Computed values

Ag₂Cu₃NiSn₂ (Pm, #6)
functional: PBE
atomic volume: 16 A^3/atom

YInAl2N4 (Pmmm)
functional: HSE03
calculated lowest direct bandgap: 2.159 eV

ScGaN₂ (P4̄m2, #115)
functional: PBEsol
electron effective mass: 0.30 mₑ

HgZnSeTe (R3m, #160), +1% uniaxial strain along [11-20]
functional: PBE
unit-cell edge length a: 4.398 Å
lattice parameter c: 21.40 Å
calculated density: 6.522 g/cm3
nearest-neighbor distance averaged over all atoms: 2.586 Å
shortest Te–neighbor distance in the first coordination shell: 2.685 Å
largest Te–ligand distance in the first coordination shell: 2.846 Å

AuCu₂AsS₄ (P4̄2m, #111)
functional: PBEsol+D3
remark: doubtful: it includes the strain energy of another functional's geometry
formation enthalpy: -0.1 eV atom⁻¹

W₄S₃Se₅ (P3m1, #156), +1% biaxial strain in the (0001) plane
functional: HSE06@PBE
calculated band gap Eg: 1.1 eV

Cu₂AuSn (F4̄3m, #216)
functional: PBEsol
formation enthalpy: 0.0 eV atom⁻¹

HfZr₃O₈ (P4̄m2, #115)
functional: PBEsol
formation enthalpy: -3.5 eV atom⁻¹

Hg₄S₂SeTe (P3m1, #156)
functional: PBE
remark: without LO-TO splitting
highest optical phonon frequency at Γ: 245 1/cm

AlGaO₃ (R32, #155)
functional: PBEsol
remark: doubtful: it includes the strain energy of another functional's geometry
formation enthalpy: -2.5 eV atom⁻¹

Cr2Fe2Ni (Fmm2)
functional: LDA
remark: doubtful: it includes the strain energy of another functional's geometry
formation enthalpy: 0.1 eV atom⁻¹

Ga2Al2P3As (Amm2), +2.4% uniaxial strain along [010]
functional: GW (G0W0@PBEsol)
calculated band gap Eg: 1.9 eV

ZnBi₂Te₄, two-dimensional crystal, on the lattice of MnBi2Te4
functional: HSE06
VBM depth below vacuum: 5.3 eV

Ta₂VSi₆ (C222, #21)
functional: SCAN
N(E) within ~0.2 eV of EF: 0.377 states/eV per atom

Al₆TeO₁₂ (R3̄, #148)
functional: MS2
electron effective mass: 0.52 mₑ

Zn4TeSe3 (P-43m)
functional: PBEsol
formation enthalpy: -0.6 eV atom⁻¹